Simulation summary

* decomposition of surface-bound CH₃CH₂OH to surface-bound CH₃CHOH and H on Mo(110) with 2.9 coadsorbed (CH₃)₃CN per nm², in-plane cell area 1.75 nm²: harmonic transition-state theory on RPBE//rev-vdW-DF2 300 °C reverse rate constant per site at unit coverages, log10(k/s⁻¹) 4.2
* aluminium antimonide, hydrogen at the antimony position, neutral, off-site H, vacancy–interstitial-like, defect concentration 1×10²⁰ cm⁻³: r²SCAN + T-matrix and Boltzmann transport (remark: this method missed its lab check; rough, as an atom is too loosely held to be harmonic) κL at 200 K 14.0 W/(m·K), κL at 400 K 9.64 W/(m·K), κL at 600 K 7.63 W/(m·K)
* In-Ga-Zn oxide (amorphous, 3:1:2 metal atomic ratio), O atom (bonded to 2 In and 1 Zn; to 3 In and 1 Zn without the defect; 3.29 Å from the defect) at an O vacancy (charge 0; the missing O was bonded to 4 In; nearest metals In at 2.0 Å, In at 2.1 Å, In at 2.2 Å, In at 2.6 Å and Ga at 3.5 Å): r2SCAN meta-GGA (remark: such values missed their lab check; a learned potential made the glass; includes a lasting rearrangement of the glass; the sign means little, as η is near 1) ¹⁷O quadrupole coupling C_Q (eQV_zz/h) -1.30 MHz, ηQ 0.92
* F₂ on hydroxylated wz-ZnO(10-10) (3.0 terminal OH, 3.0 bridging OH, 3.0 H₂O per nm²), coverage 0.75 per nm², reacted: split into OHF (with OH from the surface, unbound) and F (on Zn), 1 F-F bond opened: rev-vdW-DF2//r²SCAN+rVV10 (remark: not checked against measurements; other products may be lower) reactive adsorption energy from the gas (negative if exothermic) -2.11 eV
* AlGaSb₂ (space group #115), tantalum at the gallium position, ordered phase of the alloy: r²SCAN+rVV10 QTAIM charge of the Ta atom with the defect in the +1 charge state 1.12 e, QTAIM charge of the Ta atom with the defect in the 0 charge state 1.00 e
* amorphous Zr2Al2O7, one Ne atom, at one cell's bottleneck, in a ring of 4 Al, 1 Zr and 5 O atoms, centred 0.91 Å from the nearest atom of the undisturbed glass, closest contact Ne to O 2.24 Å: rev-vdW-DF2 on r²SCAN+rVV10 geometries (remark: not checked against measurements; a learned potential made the glass; bonds of the glass change) permeation barrier (highest point on the lowest-barrier path through the glass, relative to the free gas) 3.38 eV, migration energy Em (deepest site to the peak of the lowest-barrier path across the glass) 3.06 eV
* hydroxylated monoclinic HfO2(-111), with 2.3 terminal OH and 2.3 bridging OH per nm², reaction O-H* + Cu(hfac)2 → O-Cu(hfac)* + Hhfac (first ligand exchange), 1.31 nm² cell: r²SCAN+rVV10 (remark: this method missed its lab check on barriers; a higher saddle may lie on the way; a lower path may exist) activation energy from the adsorbed state 1.14 eV, transition-state energy relative to the separated reactants -1.54 eV, reverse activation energy from an intermediate 0.39 eV, overall activation energy, largest rise from any state to a later one, with desorption included 2.38 eV
* second transition state in the aqueous cleavage of the Si-N bond of Si(CH3)(OH)2-NHSiH3 (a cluster model of SiCN) by F⁻ with NH4⁺, 3 further explicit waters, etchant at 1 mol/L, its parts already together, associative path; at this point: H transfer: B3LYP-D4/C-PCM length of the Si–N bond to the leaving group 1.896 Å, magnitude of the imaginary frequency ν‡ 878 cm^-1
* lanthanum–gadolinium co-doped tetragonal Hf₀.₅Zr₀.₅O₂ (P42/nmc), on 6.25% and 6.25% of cation sites respectively, with 3.12% of O sites vacant as compensation, relaxed lattice parameters and positions (zero stress), one Hf₁₄Zr₁₄La₂Gd₂O₆₂ SQS, no configurational averaging: r²SCAN+rVV10 (remark: the tetragonal cell is distorted, and is tetragonal only on average) Born effective charge Z* of La (average) 4.23 e, Born effective charge Z* of Hf (average) 5.23 e, Born effective charge Z* of Zr (average) 5.38 e, Born effective charge Z* of Gd (average) 4.07 e, Born effective charge Z* of O (average) -2.66 e
* O_i defect in amorphous In-Ga oxide, cation ratio In:Ga = 3:1, mean value over the sites: r²SCAN + transition-state theory (remark: a learned potential made the glass; not checked against measurements; it may sooner change its charge at some sites; a lower hop is often missed; leaves out hops that are too fast for the theory, which lowers the mean) log₁₀ of the minimum-barrier hop rate (per s) of the spare O²⁻ ion, charge -2, at 100 °C 2.0, log₁₀ of the minimum-barrier hop rate (per s) of the spare O²⁻ ion, charge -2, at 250 °C 5.2, log₁₀ of the minimum-barrier hop rate (per s) of the spare O²⁻ ion, charge -2, at 400 °C 7.0
* HfZrO4 (space group Pc), interstitial N, net spin 0 μB at charge +5 and 1 μB at charge +4, in a metastable form at charge +5: HISS (remark: a lower electronic state was found; one charge is never the lowest (negative U); an unsure charge correction; other motions may carry the capture; a lower structure may be missing; such barriers missed their lab check, and real ones can be far lower) nonradiative electron capture barrier in the Marcus approximation, charge state +5 before capture 2.48 eV
* alpha-cristobalite SiO₂ (101) surface carrying 4.9 × 10¹⁴ single silanols/cm², band of the antisymmetric deformation of CH3 bonded to O (6 modes per cell) at the reacting site after the step Hf-O-H* + Ti(OMe)4 → Hf-O-Ti(OMe)3* + MeOH (earlier: HfCl4 binds at O-H and loses Cl as HCl, then H2O replaces the grafted group's Cl with OH, releasing HCl (three times)), in-plane cell area of 1.6 nm²: r²SCAN+rVV10 (remark: not checked against measurements; the product may have lower forms) infrared intensity per cell for polarization perpendicular to the surface 9.5 km/mol
* free-standing (-111) slab of monoclinic (P21/c) ZrO₂ with 6 cation layers, 2 substitutional Gd (Zr site, second cation layer) and 1 V_O per 44 Å² supercell, clean slab: PBEsol on r²SCAN+rVV10 geometries (remark: not checked against measurements; includes a move of the O vacancy to the surface) E_sol (from bixbyite Gd₂O₃, releasing m-ZrO₂) 0.122 eV per Gd, vacuum-level offset of the doped film minus that of the undoped film (dopant-side face relative to the opposite face) -0.32 eV
* amorphous In-Zn mixed oxide with a molar In-to-Zn ratio of 2:1, O atom (neighbours Zn at 2.13 Å (which has 4 O), In at 2.16 Å (6 O), In at 2.16 Å (5 O), In at 2.24 Å (6 O); 1.73 Å from the defect) at an O vacancy (charge +2; the missing O was bonded to 3 In and 1 Zn; nearest metals Zn at 2.0 Å, In at 2.4 Å, In at 2.5 Å, In at 2.6 Å and In at 3.3 Å): LAK on r²SCAN geometries (remark: such values missed their lab check; a learned potential made the glass) ¹⁷O quadrupole coupling C_Q (eQV_zz/h) 2.50 MHz, ηQ 0.33
* one extra Bi atom in porous carbon-doped silicon oxide (SiCOH) with two methyl groups for each three Si, net charge 0, mean of the cells: DD-PBE0 on r²SCAN geometries (remark: not checked against measurements; the glass is a bond-switching model) energy barrier to migrate 10 Å from the most stable site 0.15 eV
* wurtzite GaN with 12.5% Li and 25% Zr on the cation sublattice, fully relaxed, one Ga₃₀Zr₁₂Li₆N₄₈ SQS, lowest unconstrained polarization switching pathway found for 48 f.u.: HSE06 on r²SCAN+rVV10 geometries calculated VBM–CBM gap (at the transition state) 2.77 eV
* reaction Al(CH3CH(CH2)CH3)3* → Al(CH3CH(CH2)CH3)2* + CH3CH(CH2)CH3* on Al-terminated θ-CuAl2(001) precovered with 2.7 (Cp) per nm², in-plane cell area 1.83 nm²: RPBE//rev-vdW-DF2 (remark: the barrier may be too high, as the path starts above the reactants' lowest state; a lower path, on which other bonds change too, may exist; the reactant is unbound in this method, so this means little) Ea from the adsorbed reactant 2.23 eV
* Ru self-diffusion along the coincidence interface of Ru(0001) with Al-terminated α-Al2O3(0001), matched at 3:1 surface cells, rotated by 30°, Al2O3 strained by -1.6% and -1.6%: RPBE (remark: the same calculation in r2SCAN missed its lab check; an idealized interface; the cell's two interfaces act on each other across the thin layer) energy required to form a Ru self-interstitial 3.81 eV
* aqueous [Ce(C2H3O2)2(H2O)6]²⁺, bicapped square antiprismatic, singlet, ligand bound by 4 carboxyl O; ligand, in any protonation state: acetate: B3LYP-D4/C-PCM with no outer waters shortest cerium–carboxyl oxygen bond length 2.418 Å, longest Ce–O(carboxyl) bond length 2.457 Å, length of the shortest Ce–OH₂ bond 2.489 Å, maximum Ce–O distance to coordinated water 2.553 Å
* an O vacancy in amorphous In-Ga-Zn oxide (In:Ga:Zn = 1:2:1): r2SCAN meta-GGA (remark: a learned potential made the glass; not checked against measurements; the RPA puts such levels lower in energy) standard deviation among sites of the thermodynamic charge transition level (+2/0) 0.40 eV, transition energy E(+2/0), standard deviation over sites, after any downhill jump in each charge state 0.28 eV
* gas-phase dissociative ionization e⁻ + PMe2(NiPr2) → PMe2⁺ + NiPr2 + 2 e⁻: ωB97M-V//ωB97X-D3(BJ) (remark: not checked against measurements) thermodynamic threshold energy at 0 K 10.74 eV
* Ta(110) whose terrace holds 0.8 F atoms per nm², etch step *TaF + *F → TaF2(g) (the Ta is an adatom, and takes F from the terrace), surface area of 1.23 nm² per cell: r²SCAN+rVV10 (remark: not checked against measurements) reaction energy to the adsorbed products, before desorption -0.34 eV
* hydrogenated amorphous silicon carbide (SiC:H) with 42% H (modelled as Si40C44H60), reaction Si-C + HCl → Si-Cl + H-C of one molecule with one Si-C bond, at one 1.88 Å bond picked for a low transition state, with the attacked Si bonded to 3 C and 1 Si, and the leaving C to 2 H and 2 Si at angles of 111°, 111° and 112° to the bond: rev-vdW-DF2 on r²SCAN+rVV10 geometries (remark: the same calculation in r2SCAN+rVV10 missed its lab check on reaction energies; the glass is a bond-switching model) energy of reaction from the separated gas molecule and glass, negative when energetically favored -0.62 eV
* V_N–H pair near the Al₂O₃/Al₀.₂₅Ga₀.₇₅N(0001) heterointerface, interface 1 (Al₂O₃ on Ga-polar Al₀.₂₅Ga₀.₇₅N(0001)), 1.5 Å into the Al₀.₂₅Ga₀.₇₅N: HSE06 hybrid DFT (remark: one site in one model; includes a wider rearrangement of the stack; not checked against measurements) binding energy of H relative to a free H atom (positive if bound), charge state 0 before and after binding 2.66 eV